Simulation summary

C at the Σ9 (114)[1-10] symmetric tilt grain boundary in fcc Rh, number of solute atoms per unit GB area = 0.82 nm⁻² by r2SCAN meta-GGA (remark: this method missed its lab check) → min. E_seg, E(most stable segregation site) − E(most stable site in bulk Rh) -0.56 eV
P diffusion along the Rh(111)/N-terminated TiN(111) coincidence interface, domain-matched at 16:13 surface unit cells, 13.9° twist, TiN carrying strains of -0.4% and -0.4% by DFT (PBEsol) (remark: the same calculation in r2SCAN missed its lab check; an idealized interface) → segregation energy from the Rh lattice interior, most stable bulk site as reference (negative = stable segregation) -0.56 eV